formula & system & theory & remark & migration barrier of the pair of substitutional Sb and a vacancy on Rh sites (along [-101]) [eV] & migration barrier of the pair of substitutional Sb and a vacancy on Rh sites (along [1-21]) [eV] \\
\hline
Sb diffusion along the coincidence interface of Rh(111) with Ti-terminated TiN(111) & matched at 16:13 surface cells, rotated by 13.9°, TiN strained by -0.4% and -0.4% & r2SCAN & this method missed its lab check; an idealized interface & 1.91 & 1.91 \\